{"compound": "an O vacancy near the interface of amorphous Al2O3 on amorphous SiO2", "system": "5.2 Å into the amorphous Al2O3 from interface 1", "method": "DFT-HSE06", "remark": "one site in one model; a metastable level; the glass itself may hold the carrier; this method missed its lab check", "thermodynamic charge-state transition energy (0/-1) measured from the valence band top of amorphous Al2O3 [eV]": 5.33, "thermodynamic charge-state transition energy (-1/-2) measured from the valence band top of amorphous Al2O3 [eV]": 4.76}